Computed values

rev-vdW-DF2 on r2SCAN+rVV10 geometries predicts that the reaction Si-Si + HCl → Si-Cl + H-Si of one molecule with one Si-Si bond in Si₅₂N₅₆H₁₆ model of Si-rich a-SiN:H with 13% hydrogen content (site-averaged over 3 representative bonds) (remark: the same calculation in r2SCAN+rVV10 missed its lab check on reaction energies; the glass is a bond-switching model; many such bonds gave no path; at some sites the attacked bond doesn't fully break) has an energy change on reaction, starting from the free gas and the gas-free glass (negative when favoured) of 0.96 eV.
r2SCAN ΔSCF on HSE06 geometries predicts that an added C atom (bonded to 3 O at 1.26 to 1.30 Å; 0.2 Å into the amorphous In3GaZn2O8 from the interface) at C on O's site with added H (charge +7; 0.6 Å into the amorphous In3GaZn2O8 from the interface) in a stack of amorphous Al2O3 on amorphous In3GaZn2O8 (remark: atoms' shifts narrowly missed their lab check; one small model of the interface; includes a wider rearrangement of the stack; an unsure alignment; atoms move off their sites; a final state kept from drawing electrons into an empty level) has a C 1s core-level binding energy referenced to the a-In₃GaZn₂O₈ VBM (calibrated against one experimental line) of 289.09 eV.
LAK on r2SCAN geometries gives a Ga atom (bonded to 6 O; to 5 O without the defect; 3.97 Å from the defect) at interstitial H (charge -1; as a hydroxyl; nearest metals Ga at 2.4 Å, Ga at 2.5 Å, Ga at 2.5 Å, Ga at 2.6 Å and Zn at 2.6 Å) in a-GaZnO (Ga:Zn = 5:1) (remark: such values missed their lab check; a learned potential made the glass; metals trap two of the electrons; includes a lasting rearrangement of the glass) a nuclear quadrupole coupling constant C_Q of ⁷¹Ga of -16.9 MHz.
hybrid DFT (HSE06) gives substitutional W_Si near the interface of SiO₂ on a Si₃N₄ substrate (1.2 Å deep in the a-SiO₂ layer measured from interface 2, bonded to 1 N and 3 O) (remark: one site in one model; includes a wider rearrangement of the stack; not converged with the cell's size; this method missed its lab check) a U_eff (q = -1) of -0.08 eV.
rev-vdW-DF2 on r2SCAN+rVV10 geometries gives one Ta atom adsorbed on a freestanding 1H-MoS₂ monolayer bearing one upper-surface V_S, at 2% biaxial tension (remark: the same calculation in r2SCAN+rVV10 missed its lab check) a binding strength at the deepest site, measured from the isolated atom (positive if bound) of 6.47 eV, an E_TS − E_free atom for penetration through the sheet of -3.60 eV, a relative energy of the deepest site (zero: adatom on pristine sheet) of -2.98 eV and an energy change from an adatom on the pristine sheet to the transition state for crossing the sheet of -0.10 eV.
hybrid DFT (HSE06) predicts that a Zn–Na defect pair (ZnCu–NaCu) in dicopper oxide (Cu₂O) (Pn3̄m) (most stable configuration of each charge state) (remark: the supercell may bias an open shell's anisotropy; it may have changed its form; not checked against measurements) has a formation energy change ΔE_form of the defect in charge state 0 for a -1.5% hydrostatic change in cell volume of 84 meV.
LAK on r2SCAN geometries gives an O atom (bonded to 4 Ga at 1.86 to 2.27 Å) in amorphous In-Ga-Zn oxide (In:Ga:Zn = 1:4:1) (defect-free, quenched sample 4) (remark: such values missed their lab check; a learned potential made the glass) an electric quadrupole coupling constant C_Q of the O-17 nucleus of -3.31 MHz.
LAK with a full core hole on r2SCAN geometries predicts that an O atom (neighbours In at 2.08 Å (which has 6 O), In at 2.09 Å (5 O), Zn at 2.15 Å (5 O), Zn at 2.36 Å (5 O)) in a-InZnO (In:Zn = 5:1) (quenched sample no. 3, free of defects, convolved with a 1 eV broadening function, energies calibrated on the observed peak of ZnO) (remark: not checked against measurements; a learned potential made the glass) has a σ_peak (O K-edge absorption, 1st of 3 peaks) of 0.85 Mb, an O K-edge XAS intensity at the top of peak 2 of 3 (as a cross section) of 0.86 Mb and an O K-edge NEXAFS cross section at the 3rd of 3 maxima of 0.42 Mb.
ωB97X-D3(BJ) gives the product-side complex Cu(acac)Cl···SiCl₃OC(CH₃)(CHC(CH₃)(O)) formed in the gas-phase ligand exchange of Cu(acac)2 with SiCl₄ (doublet; acac: acetylacetonate) a Si–O distance (bond formed in the reaction) of 1.70 angstrom and a Mayer bond order for the silicon–oxygen bond established in the course of the reaction of 1.74.
HSE06 on r2SCAN geometries predicts that an In atom (bonded to 5 O; to 6 O without the defect; 2.30 Å from the defect) at an O vacancy (charge 0; the missing O was bonded to 3 In; nearest metals In at 1.7 Å, In at 2.0 Å, In at 2.3 Å, Ga at 3.0 Å and Ga at 3.5 Å) in amorphous indium gallium zinc oxide with an atomic ratio of In:Ga:Zn = 3:2:1 (remark: such values missed their lab check, which had only other elements; a learned potential made the glass) has a nuclear quadrupole interaction constant C_Q(¹¹⁵In) of 239 MHz.
r2SCAN+rVV10 predicts that the Wulff shape of rock salt (Fm-3m) GaN (bare, built from the faces (100), (110)) (remark: not checked against measurements) has a (100) facet area fraction of 100 % and a (110) facet area fraction of 0.0 %.
DFT (r2SCAN) gives an O atom (bonded to 1 In, 1 Ga and 1 Zn; to 2 In, 1 Ga and 1 Zn without the defect; 2.91 Å from the defect) at interstitial H (charge +1; as a hydroxyl; nearest metals Ga at 2.4 Å, In at 2.6 Å, Zn at 2.7 Å, Ga at 2.9 Å and Zn at 3.4 Å) in InGaZnO₄ (amorphous, low density, 5.24 g/cm³) (remark: such values missed their lab check; a learned potential made the glass) an electric quadrupole coupling constant C_Q of the O-17 nucleus of 4.11 MHz and an asymmetry parameter of the nuclear quadrupole interaction of 0.09.
r2SCAN on r2SCAN+rVV10 geometries gives intact adsorbed O3 on bare Si₀.₅Ge₀.₅(100) slab with surface dimers buckled in a p(2 × 2) pattern (adsorbed at an areal density of 0.82/nm²) (remark: one random arrangement of the alloy; at best metastable, as a reacted form is lower) an adsorbate-induced vacuum level shift relative to the adsorbate-free surface of 0.52 eV.
rev-vdW-DF2 gives the reaction Al(iPr-amd)I* → AlI* + iPr-amd* on Al-terminated NiAl(100) (iPr-amd: N,N'-diisopropylacetamidinate) (remark: this method puts whole depositions too far uphill) a ΔE_rxn (species adsorbed separately) of -0.41 eV.
DD-PBE0 on HSE06 geometries gives a vacancy–N defect pair (VIn–NP) in cubic indium monophosphide (F4̄3m) (charge -2, spin 1/2, about Cs symmetry, nucleus: P with 3 In at 2.52 to 2.53 Å, 3.99 Å from the atom with the most spin, mean of 2 alike) (remark: the isotropic part lacks core polarization) an isotropic ³¹P hyperfine coupling constant of 62.8 MHz and a ³¹P dipolar HFC A_dip (A∥ = A_iso + 2A_dip) of 8.37 MHz.
hybrid DFT (HSE06) predicts that Ar in an interstitial position (Arᵢ) in ordered Ga₀.₁₂₅Al₀.₈₇₅N (Cm) (chemically ordered alloy) (remark: the carriers may be the host's own; a lower state may be missing; a charge may not be stable; the host's gap may be too narrow; this method missed its lab check) has a transition level ε(2+/1+) measured from the VBM of 1.19 eV, a transition level ε(2+/1+) measured down from the CBM of 4.04 eV, a transition level ε(1+/0) measured from the VBM of 1.22 eV and a transition level ε(1+/0) measured down from the CBM of 4.01 eV.
r2SCAN ΔSCF gives a metal with a share of the trapped electrons at an O vacancy holding one H (charge -1; with two electrons trapped on metals) in a-InGaO (In:Ga = 1:1) (remark: not checked against measurements; a learned potential made the glass; without the cell's charged background, about 0.2 eV higher per unit of positive charge; some sites may ionize in a larger cell; some sites aren't minima in HSE06; some sites include a lasting rearrangement of the glass; most sites are probably less stable than at charge +1) an average Ga 2p chemical shift at 24 gallium sites from the mean gallium binding energy in the defect-free film of -0.53 eV, a Ga 2p CLS (min. of 24 Ga sites, site BE minus average Ga BE in the defect-free film) of -1.23 eV, a ΔBE(Ga 2p) relative to the Ga mean in the defect-free film (max of 24 Ga sites) of 0.18 eV, an average Ga 2p binding energy shift of the 15 Ga atoms coordinated by 3 O, with respect to the Ga average in the defect-free film of -0.48 eV, an average Ga 2p binding energy shift of the 6 Ga atoms coordinated by 4 O, with respect to the Ga average in the defect-free film of -0.73 eV and an average In 3d chemical shift at 36 indium sites from the mean indium binding energy in the defect-free film of -0.46 eV.
BEEF-vdW on rev-vdW-DF2 geometries predicts that an ordered monolayer of the sulfonic acid C4H10O3S (R-SO3H → RSO3* + ½ H2, R = butyl) on adsorbate-free Au(111) surface (coverage 4.58 molecules nm⁻², 1 per surface cell) (remark: not checked against measurements; without the herringbone reconstruction) has a SAM formation energy per molecule vs the unfunctionalized surface and gas-phase precursor (negative if exothermic) of -0.01 eV and a work function of the unfunctionalized surface of 5.34 eV.
PBE0-D3(BJ)//ωB97X-D3(BJ) predicts that the gas-phase dissociation BMe2(tBu) → BMe2 + tBu (remark: not checked against measurements) has a BDE(0 K) of 3.73 eV.
ωB97M-V/SMD//B3LYP-D4 gives the second transition state in the aqueous cleavage of the Zr-O bond of Zr(OH)3-OZr(OH)3 (a cluster model of ZrO2) by H3PO4 (3 further explicit waters, etchant at 1 mol/L, a path on which the metal first binds the new group; at this point: H transfer) a Zr(central)–O(leaving) Wiberg index of 0.53, a net atomic charge of the zirconium centre from intrinsic atomic orbitals of 1.73 e and an IAO charge on the leaving O of -0.84 e.
r2SCAN+rVV10 predicts that the reaction Si-C + H2S → Si-SH + H-C of one molecule with one Si-C bond in organosilicate glass (SiCOH) with 25% of its bridges as Si-CH₂-Si (Si₃₂C₁₆O₄₈H₃₂ model) (one representative bond, no molecule present yet, d(Si–C) = 1.84 Å, attacked Si bound to 3 O + 1 C, leaving C to 2 H + 2 Si, angles to the bond at C = 110°, 110°, 110°) (remark: the glass is a bond-switching model) has an atoms-in-molecules (AIM) charge on the Si undergoing attack of 3.15 e and a Bader charge on the leaving C atom of -1.45 e.
DFT (PBEsol) predicts that a single P adatom on the Ir(100) surface (remark: the same calculation in r2SCAN+rVV10 missed its lab check on barriers) has an activation energy for adatom hopping along the easiest direction of 1.308 eV.
RPBE on r2SCAN geometries gives Fe incorporated on the N sublattice (FeN) in Nb₄N₃ (I4/mmm) (lowest-energy inequivalent site, rich limits bounded by the elemental phases or spontaneous vacancy formation, competing compounds not considered) (remark: not checked against measurements) a Fe impurity formation energy in the Nb-rich limit, referenced to bulk Fe of 3.00 eV and a Fe impurity formation energy in the N-rich limit, referenced to bulk Fe of 4.83 eV.
ωB97M-V/SMD//B3LYP-D4 gives the first transition state in the aqueous oxidation of the Si-Ge bond of SiF3-Ge(GeH3)3 (a cluster model of SiGe) by peracetic acid (3 further explicit waters, etchant at 1 mol/L, multistep oxidation; at this point: Si-O forms and H transfer) a Si(central)–Ge(leaving) Wiberg index of 0.90, a net atomic charge of the silicon centre from intrinsic atomic orbitals of 1.68 e, an IAO charge on the leaving Ge of -0.22 e and a Si-O WBO (bond being formed) of 0.29.